H4MgZnO4 (C2/m, #12), +1.5% axial strain along [010] at fixed cross-section / PBE+D3(BJ) / minimum optical phonon frequency ω_min at the Γ point (imaginary modes negative): 141.5 cm^-1
ordered GaP0.5Sb0.5 (P-4m2, #115), (001) in-plane biaxial strain of +2% / DFT-PBEsol / minimum optical phonon frequency ω_min at the Γ point (imaginary modes negative): 69.25 cm^-1